- alpha-aluminum(III) oxide, bismuth-on-aluminum substitution, charge +1, spin 1/2, about C3 symmetry, nucleus: Al with 6 O at 1.84 to 1.98 Å, 3.23 Å from the atom with the most spin, mean of 3 alike: HSE06 (remark: the isotropic part lacks core polarization) smallest-magnitude principal component of A(²⁷Al) -4.07 MHz, principal ²⁷Al hyperfine coupling of second-largest magnitude -5.03 MHz, largest-magnitude principal value of the ²⁷Al hyperfine tensor -5.66 MHz